Compound	Symmetry	Case	Functional	Remark	Heat of formation [eV per atom]
In<sub>2</sub>AlGaAsSb<sub>3</sub>	Amm2, orthorhombic	-	MACE-MPA-0 (machine-learned potential)	-	-0.15
normal spinel Mg2SnO4	Fd-3m	-	SevenNet-l3i5 (machine-learned potential)	-	-2.24
Al<sub>3</sub>InP<sub>2</sub>As<sub>2</sub>	Fmm2, orthorhombic	-	PBE+D4	doubtful: it includes the strain energy of another functional's geometry	-0.41
Cd<sub>2</sub>Zn<sub>2</sub>Se<sub>3</sub>Te	Cm, monoclinic	-	PET-OMAD-S (machine-learned potential)	-	-0.52
GeCrTe<sub>3</sub>	-	2D form	PET-OMat-S (machine-learned potential)	-	-0.18
ordered ZnS<sub>0.6</sub>Te<sub>0.4</sub>	C2, monoclinic	-	PBE	doubtful: it includes the strain energy of another functional's geometry	-0.58
Sc<sub>2</sub>GaAlS<sub>6</sub>	Cm, monoclinic	-	PET-MAD-S 1.6 (machine-learned potential)	-	-1.54
TiNiS<sub>2</sub>	Imm2, orthorhombic	-	PBEsol	-	-1.06
CoPtNiAl<sub>3</sub>	Amm2, orthorhombic	-	SevenNet-l3i5 (machine-learned potential)	-	-0.74
MgCd<sub>2</sub>Co<sub>3</sub>O<sub>6</sub>	Cm, monoclinic	-	PBE	-	-1.04
ordered CoGe<sub>0.4</sub>Si<sub>0.6</sub>	P4/mmm, tetragonal	-	MACE-MPA-0 (machine-learned potential)	-	-0.28
Bi<sub>2</sub>TeSe<sub>2</sub>	C2/m, monoclinic	2D form, layer count 1	PBE+D4	-	-0.25